First-principles data

r²SCAN+rVV10 gives the etch step (*O)SiF3 + HBr(g) → *OH + SiBrF3(g) (HBr breaking the last Si-O back bond; once the site has reacted with 2 HF) on amorphous SiO<sub>2</sub> slab terminated with OH at an areal density of 4.1 nm⁻² (Si center with bond distances of 1.56, 1.57 and 1.57 Å to F and 1.60 Å to O before reaction, 1.60 Å bond cleaved, 1.45 nm² simulation cell) (remark: one patch of a glass that a learned potential made; one site of one small amorphous model; the surface is metastable, as it has a lower form) a ZPE(TS) − ZPE(adsorbed reactant) of 0.04 eV, a zero-point energy correction to the TS energy with respect to the isolated reactants of 0.08 eV, a ZPE correction to E<sub>ads</sub> (before reaction) of 0.04 eV and a ΔZPE of reaction (isolated reactants to isolated products) of 0.11 eV.
LAK ΔSCF on r²SCAN geometries predicts that a random atom in amorphous InGaZnO4 (cooled at 270 K/ps) (defect-free) (remark: not checked against measurements; a learned potential made the glass) has an average O 1s BE shift for the 8 sites with 2 In and 1 Ga nearest neighbors (vs. the O mean in the defect-free film) of -0.05 eV, an avg. ΔBE(O 1s) (3 sites bonded to 2 In + 1 Ga + 1 Zn, vs. mean O BE of the defect-free film) of 0.22 eV, an average O 1s BE shift for the 3 sites with 2 In and 2 Zn nearest neighbors (vs. the O mean in the defect-free film) of 0.27 eV, an average O 1s BE shift for the 5 sites with 3 In and 1 Zn nearest neighbors (vs. the O mean in the defect-free film) of -0.09 eV, an average O 1s BE shift for the 5 sites with 1 In and 2 Ga nearest neighbors (vs. the O mean in the defect-free film) of 0.45 eV and an avg. ΔBE(O 1s) (6 sites bonded to 1 In + 1 Ga + 1 Zn, vs. mean O BE of the defect-free film) of -0.04 eV.
HSE06 on r²SCAN+rVV10 geometries gives a slab model of the orthorhombic Pca21 Hf<sub>0.5</sub>Zr<sub>0.5</sub>O<sub>2</sub> (111) surface (free-standing, 3 cation layers) (polar axis c, Hf and Zr in alternate planes, in-plane lattice relaxed, with areas as cut, bare) (remark: this method missed its lab check; the k-mesh can miss a band edge) a bulk-based ionization potential (IP) of the positive polar face of 7.34 eV and a depth of the bulk valence band maximum below the vacuum level of the negative polar face of 8.62 eV.
r²SCAN+rVV10 gives a surface Al atom (bonded to 6 O; 0.7 Å below the adsorbate-free surface's top heavy atom) beside the adsorbed product of the step SiMe3Cl → SiMe3* + Cl* on clean α-Al<sub>2</sub>O<sub>3</sub>(0001) surface (at a coverage of 0.73/nm²) (remark: the product may have lower forms) a smallest bond length d(Al–O) of 1.73 Å and a largest bond length d(Al–O) of 2.14 Å.
r²SCAN-D4//ωB97X-D3(BJ) predicts that the gas-phase EI fragmentation pathway ScI<sub>2</sub>(OH) + e⁻ → ScI(OH) + I⁺ + 2e⁻ (remark: not checked against measurements; includes a large, rough spin-orbit shift) has a 0 K thermochemical threshold energy of 14.21 eV.
r²SCAN gives an In atom (bonded to 4 O; to 5 O without the defect; 3.38 Å from the defect) at an O vacancy (charge +2; the missing O was bonded to 4 In; nearest metals In at 2.2 Å, In at 2.2 Å, In at 2.7 Å, In at 3.4 Å and In at 3.7 Å) in amorphous In-Ga-Zn oxide (In:Ga:Zn = 4:1:1) (remark: such values missed their lab check, which had only other elements; a learned potential made the glass; includes a lasting rearrangement of the glass; the sign means little, as η is near 1) a ¹¹⁵In nuclear quadrupole coupling constant (C_Q) of -239 MHz and a quadrupolar asymmetry parameter η<sub>Q</sub> of 0.94.
r²SCAN+rVV10 predicts that the reaction MgCl2* + TMEDA(g) → MgCl2(TMEDA)* (TMEDA = tetramethylethylenediamine) at a top Mg atom (originally bonded to 5 O) on adsorbate-free MgO(100) (surface area of 1.41 nm² per cell) (remark: not checked against measurements; a state may be metastable) has an energy change on ligand uptake of -1.01 eV.
r²SCAN+rVV10 predicts that a t-HfO<sub>2</sub> (101) slab in vacuum (P42/nmc, 6 cation layers) (pristine surface, indexed using lattice parameters 3.6, 3.6 and 5.2 Å) (remark: not checked against measurements) has a surface stress f along the 7.13 Å cell axis (f > 0 for tension) of 6.05 N/m, a surface stress perpendicular to the 7.13 Å cell edge (tensile positive) of 5.20 N/m and a magnitude of the surface stress f<sub>xy</sub> (x along the 7.13 Å cell edge) of 0.03 N/m.
r²SCAN + Boltzmann transport with a constant relaxation time predicts that Ta<sub>5</sub>Ge<sub>3</sub>B (space group #193) (relaxed using the r2SCAN functional) (remark: this method missed its lab check on Hall coefficients for a constant mean free path; a component's sign depends on the scattering that is assumed) has a low-field Hall coefficient R<sub>0</sub> for H ∥ a at T = 295 K of -6.32 ×10⁻¹⁰ m³/C, an initial slope dρ_H/dB of the ordinary Hall resistivity at 295 K for B ∥ c (negative if electron-like) of -2.65 ×10⁻¹⁰ m³/C and an orientationally averaged weak-field ordinary Hall coefficient at 295 K of -5.10 ×10⁻¹⁰ m³/C.
ωB97M-V//r²SCAN+rVV10 predicts that the ligand transfer F* + Al(CH3)3 → CH3* + AlF(CH3)2, which hands CH3 to a top Y atom (originally bonded to 8 F) on YF3(010) (1.66 nm² cell) (remark: not checked against measurements) has an E<sub>ads</sub> before reaction (negative = bound) of -1.20 eV, a reaction energy ΔE = E(separated products) − E(separated reactants) of 0.80 eV, a ΔE<sub>rxn</sub> (separated reactants → adsorbed products, before desorption) of -1.07 eV and an E<sub>des</sub> of the gaseous product of 1.87 eV.
rev-vdW-DF2 with HSE06 band edges gives the O<sub>S</sub> defect in 1T-hafnium(IV) sulfide (space group #164) (μ<sub>i</sub> = μ<sub>i</sub>(pure element) for every species) (remark: not checked against measurements) a defect formation energy E^f for a mid-gap Fermi level of -2.39 eV and a thermodynamically stable charge state at E<sub>F</sub> = E<sub>VBM</sub> + E<sub>g</sub>/2 of 0.00 e.
r²SCAN with a full core hole gives an O atom (neighbours Ga at 1.91 Å (which has 5 O), Zn at 1.98 Å (4 O), Zn at 2.06 Å (5 O), In at 2.08 Å (6 O); 3.38 Å from the defect) at an O vacancy (charge 0; the missing O was bonded to 2 In and 1 Zn; nearest metals In at 1.7 Å, Zn at 1.8 Å, In at 1.9 Å, In at 3.3 Å and Zn at 3.3 Å) in amorphous indium gallium zinc oxide with an atomic ratio of In:Ga:Zn = 3:1:1 (broadening of 1 eV, energy axis shifted so the ZnO peak matches experiment) (remark: such values missed their lab check; a learned potential made the glass; it may ionize in a larger cell; includes a lasting rearrangement of the glass) an E<sub>onset</sub> (O K-edge, σ = 0.25 Mb) of 532.50 eV, a center of gravity of the O K-edge absorption from 528 to 548 eV of 538.71 eV, a 1st peak energy in O K-XANES (of 2 peaks) of 535.6 eV and an O K-edge NEXAFS peak energy (2nd peak out of 2) of 537.3 eV.
r²SCAN+rVV10 predicts that S substituting for Si at the coincidence interface of Pnma NiSi(010) with two sheets of graphene (substituting for Si 1.1 Å from the interface plane, one solute atom per 1.13 nm², matched at 4:21 surface cells, rotated by 12.6°, graphene strained by 2.4% and 1%) (remark: not checked against measurements; an idealized interface, with no sites tried inside the graphene; the solute relaxes over 1 Å off that site) has a segregation energy relative to a substitutional site in bulk NiSi (negative = favorable segregation) of -1.97 eV.
HSE06 predicts that the (H<sub>i</sub>–F<sub>i</sub>) defect complex in monoclinic zirconium(IV) oxide (space group #14) (charge +1, spin 1/2, about C1 symmetry, nucleus: Zr with 7 O at 2.05 to 2.28 Å, 4.29 Å from the atom with the most spin) has a ⁹¹Zr quadrupole coupling constant C<sub>Q</sub> of -27.7 MHz, an electric field gradient asymmetry parameter of 0.18, a site spin magnetisation (Voronoi-cell integration) of 0.005 electrons, an integrated s spin density inside the atomic PAW sphere of 0.002 electrons, a PAW-sphere p spin population of the atom of 0.001 electrons and an integrated d spin density inside the atomic PAW sphere of 0.002 electrons.
LDA gives wz-GaN with a cation-site Sb concentration of 33.3% (σ = 0, monodomain, single SQS configuration, Ga<sub>32</sub>Sb<sub>16</sub>N<sub>48</sub>) (remark: not checked against measurements; functionals disagree widely) a piezoelectric coefficient e<sub>33</sub> of -0.68 C/m2.
harmonic transition-state theory on r²SCAN+rVV10//rev-vdW-DF2 gives the surface reaction CH<sub>3</sub>CNCH<sub>3</sub>(ads) + O(ads) → CH<sub>3</sub>NCCH<sub>2</sub>(ads) + OH(ads) on Ru(10-11) (remark: the same calculation in rev-vdW-DF2 missed its lab check on barriers) a log₁₀(k<sub>1</sub>/s⁻¹), forward step, per site with θ = 1 for each adsorbed reactant, T = 200 °C of 1.3, a log₁₀(k<sub>1</sub>/s⁻¹), forward step, per site with θ = 1 for each adsorbed reactant, T = 300 °C of 3.3, a log₁₀(k<sub>1</sub>/s⁻¹), forward step, per site with θ = 1 for each adsorbed reactant, T = 400 °C of 4.7 and a log10 k<sub>b</sub> (s⁻¹ per site, unit coverages) at 300 °C of 4.9.